With LAK on r²SCAN geometries, we obtain for an In atom (bonded to 5 O at 2.07 to 2.21 Å) in a-InGaZnO₄ obtained at a quenching rate of 3 K ps⁻¹ (sample 7, generated by quenching, no defect introduced) (remark: such values missed their lab check, which had only other elements; a learned potential made the glass) a ¹¹⁵In quadrupole coupling C_Q (eQV_zz/h) of 148 MHz.

With LAK on r²SCAN geometries, we obtain for an In atom (bonded to 5 O; to 4 O without the defect; 3.93 Å from the defect) at an O vacancy holding one H (charge -1; as H on metal; the missing O was bonded to 2 In and 1 Zn; nearest metals In at 1.9 Å, Zn at 2.1 Å, In at 2.2 Å, In at 3.2 Å and Zn at 3.6 Å) in In-Zn-O in the amorphous phase (In:Zn at. ratio 1:1) (remark: such values missed their lab check, which had only other elements; a learned potential made the glass; the structure isn't a minimum in HSE06; it may ionize in a larger cell; metals trap two of the electrons, and in HSE06 such forms are almost never as stable as charge +1) a ¹¹⁵In quadrupole coupling C_Q (eQV_zz/h) of -301 MHz.

With HSE06 on r²SCAN geometries, we obtain for an In atom (with a share of the trapped electrons; neighbours O at 2.16, 2.22, 2.31 and 2.41 Å; nearest metal In at 3.19 Å; 1.85 Å from the defect) at an O vacancy (charge 0; the missing O was bonded to 3 In; nearest metals In at 1.9 Å, In at 2.0 Å, In at 2.3 Å, In at 3.5 Å and In at 3.8 Å) in amorphous phase of In-Ga-Zn-O with 10:1:1 cation stoichiometry (remark: such values missed their lab check, which had only other elements; a learned potential made the glass; it may ionize in a larger cell; the sign means little, as η is near 1) a ¹¹⁵In quadrupole coupling C_Q (eQV_zz/h) of 112 MHz and an EFG asymmetry parameter η of 0.94.

With DFT (r2SCAN), we obtain for an In atom (bonded to 5 O; to 6 O without the defect; 2.42 Å from the defect) at an O vacancy (charge +2; the missing O was bonded to 1 In, 1 Ga and 2 Zn; nearest metals Zn at 2.4 Å, In at 2.4 Å, Zn at 2.6 Å, Ga at 2.8 Å and Ga at 3.6 Å) in amorphous phase of In-Ga-Zn-O with 1:1:2 cation stoichiometry (remark: such values missed their lab check, which had only other elements; a learned potential made the glass; includes a lasting rearrangement of the glass) a ¹¹⁵In quadrupole coupling C_Q (eQV_zz/h) of -339 MHz and an EFG asymmetry parameter η of 0.77.

Calculations on an In atom (with a share of the trapped electrons; neighbours O at 2.06, 2.20, 2.32, 2.38 and 2.46 Å; nearest metal In at 2.96 Å; 2.99 Å from the defect) at interstitial H (charge -1; as a hydroxyl; nearest metals In at 2.4 Å, In at 2.5 Å, Ga at 2.8 Å, In at 2.9 Å and In at 3.0 Å) in In-Ga-O in the amorphous phase (In:Ga at. ratio 1:1) with LAK on r²SCAN geometries (remark: such values missed their lab check, which had only other elements; a learned potential made the glass; it may ionize in a larger cell; metals trap two of the electrons, and in HSE06 such forms are almost never as stable as charge +1; includes a lasting rearrangement of the glass) yield a ¹¹⁵In quadrupole coupling C_Q (eQV_zz/h) of -360 MHz and an EFG asymmetry parameter η of 0.55.

With LAK on r²SCAN geometries, we obtain for an In atom (bonded to 5 O; 2.69 Å from the defect) at interstitial H (charge +1; as a hydroxyl; nearest metals Zn at 2.4 Å, In at 2.6 Å, In at 2.7 Å, Zn at 2.8 Å and Ga at 2.9 Å) in amorphous phase of In-Ga-Zn-O with 2:2:1 cation stoichiometry (remark: such values missed their lab check, which had only other elements; a learned potential made the glass) a ¹¹⁵In quadrupole coupling C_Q (eQV_zz/h) of -154 MHz.

With DFT (r2SCAN), we obtain for an In atom (bonded to 5 O; 2.74 Å from the defect) at interstitial H (charge -1; as a hydroxyl; nearest metals Ga at 2.3 Å, In at 2.4 Å, In at 2.6 Å, Zn at 2.7 Å and In at 2.7 Å) in amorphous phase of In-Ga-Zn-O with 4:1:1 cation stoichiometry (remark: such values missed their lab check, which had only other elements; a learned potential made the glass; metals trap two of the electrons, and in HSE06 such forms are almost never as stable as charge +1) a ¹¹⁵In quadrupole coupling C_Q (eQV_zz/h) of -202 MHz and an EFG asymmetry parameter η of 0.83.

With DFT (r2SCAN), we obtain for an In atom (bonded to 5 O at 2.12 to 2.23 Å) in amorphous In₂O₃ (sample 2, generated by quenching, no defect introduced) (remark: such values missed their lab check, which had only other elements; a learned potential made the glass; the sign means little, as η is near 1) a ¹¹⁵In quadrupole coupling C_Q (eQV_zz/h) of 142 MHz and an EFG asymmetry parameter η of 0.97.